First-principles data

| Formula | Space group | System | Functional | Remark | Relative total energy (Cmmm phase taken as zero) [meV/atom] |
|---|---|---|---|---|---|
| VW | Pm$\bar{3}$m, no. 221 | - | RPA@r2SCAN | - | 19.58 |
| U3O8 | P-62m | started as P-62m | DFT-HSE06 | doubtful: it includes the strain energy of another functional's geometry | 42.54 |
| Ta2O5 | I4/mmm | - | MACE-MPA-0 (machine-learned potential) | - | 124.2 |